Formula; Symmetry; Case; Method; Result
hexagonal CaMg6Y; P-6m2; -; LDA; near-Fermi-level density of states (DOS, window half-width ≈ 0.2 eV) 0.711 states/eV per atom
rhombohedral Hf2WAl3; R-3m; [0001] axis strained uniaxially by +3%; PBEsol; "near-Fermi-level density of states (DOS, window half-width ≈ 0.2 eV) 0.660 states/eV per atom; strain energy 10.52 meV per atom; uniaxial stress σ (positive in tension) 6.539 GPa"
orthorhombic WB; Cmcm; at the lattice parameters of CrB; MS-B86bl; "near-Fermi-level density of states (DOS, window half-width ≈ 0.2 eV) 0.291 states/eV per atom; mean Fermi speed 8.636 10⁵ m/s"
Nb4AuZnC2; P-6m2; on the lattice of Nb4AuAlC2; r2SCAN; near-Fermi-level density of states (DOS, window half-width ≈ 0.2 eV) 0.506 states/eV per atom
orthorhombic B5N3Sb2; Imm2; -; LDA; near-Fermi-level density of states (DOS, window half-width ≈ 0.2 eV) 0.151 states/eV per atom
Ti3Sn; Pm-3m; -; rSCAN; "near-Fermi-level density of states (DOS, window half-width ≈ 0.2 eV) 1.231 states/eV per atom; mean Fermi speed 1.902 10⁵ m/s"
monoclinic W2Ta3; C2/m; at the lattice parameters of Nb2Ta3; OFR2; near-Fermi-level density of states (DOS, window half-width ≈ 0.2 eV) 0.914 states/eV per atom
orthorhombic Zr3NiO; Cmcm; +0.75% (010) biaxial strain; LDA; near-Fermi-level density of states (DOS, window half-width ≈ 0.2 eV) 0.691 states/eV per atom
rhombohedral MgSi2; R-3m; -; MS1; "near-Fermi-level density of states (DOS, window half-width ≈ 0.2 eV) 0.235 states/eV per atom; mean Fermi speed 7.861 10⁵ m/s"
In3AlSb2As2; R3m; +1.2% biaxial strain in the (0001) plane; BEEF-vdW; "near-Fermi-level density of states (DOS, window half-width ≈ 0.2 eV) 0.048 states/eV per atom; strain energy 2.436 meV per atom; mean in-plane stress σ_∥ (positive = tensile) 1.002 GPa"
orthorhombic GeSiC; Imm2; [100] axis strained uniaxially by -1.5%; vdW-DF3-opt2; "near-Fermi-level density of states (DOS, window half-width ≈ 0.2 eV) 0.116 states/eV per atom; strain energy 2.383 meV per atom; uniaxial stress σ (positive in tension) -2.626 GPa"
trigonal HfTaPtSe6; P3m1; -; r²SCAN+rVV10; near-Fermi-level density of states (DOS, window half-width ≈ 0.2 eV) 0.277 states/eV per atom
orthorhombic Ni2PdS4; Cmmm; under an applied pressure of 3 GPa; r2SCAN; near-Fermi-level density of states (DOS, window half-width ≈ 0.2 eV) 0.500 states/eV per atom
orthorhombic MgRhZn; Imma; -; LDA; near-Fermi-level density of states (DOS, window half-width ≈ 0.2 eV) 0.395 states/eV per atom
ZrPd3Au2; Cmmm; -1% biaxial strain in the (001) plane; OFR2; "near-Fermi-level density of states (DOS, window half-width ≈ 0.2 eV) 0.359 states/eV per atom; strain energy 2.063 meV per atom; mean in-plane stress σ_∥ (positive = tensile) -2.235 GPa"
Pb4C3Ge; I-42m; -; BEEF-vdW; near-Fermi-level density of states (DOS, window half-width ≈ 0.2 eV) 0.138 states/eV per atom